Task: estimate the PBEsol ΔSCF on r2SCAN+rVV10 geometries result for a surface Ir atom (bonded to 9 Ir, and to Hf of the adsorbate; level with the adsorbate-free surface's top heavy atom; one of 3 alike) beside reacted HfI4 (split into HfI3 (on Ir) and I (on Ir)) on clean Ir(111) (surface coverage 0.98 nm⁻²) (remark: its lab check passed, but had no case like this; other products may be lower).
Answer: core-level Ir 4f7/2 binding energy (from the Fermi level, calibrated to one measured line) 60.34 eV and core-level Ir 4f7/2 binding-energy shift (relative to the substrate's own line) -0.47 eV